Formula, Symmetry, Theory, Largest long-lived d-shell local moment in the paramagnetic state [μB], Largest instantaneous d-shell moment m_inst [μB], m*/m_band
TiHfSi, "P-62m, No. 189", PBEsol+DMFT, 0.083, 1.627, 1.102